cesium manganese chromium sulfide (Cs2MnCrS4) in #44 / r2SCAN / calculated VBM–CBM gap: 0.69 eV